{"formula": "Ag3Cu2NiSn2", "sg": "Pmm2, no. 25", "xc": "PET-OMat-S (machine-learned potential)", "compression modulus [GPa]": 90}
{"formula": "Ga5AlAs6", "sg": "P3m1, no. 156", "case": "+0.8% [1-100] uniaxial strain", "xc": "PBE", "remark": "doubtful: the gap is so narrow that the bands may be inverted", "reciprocal of the direction-averaged inverse hole effective mass [m0]": 0.053}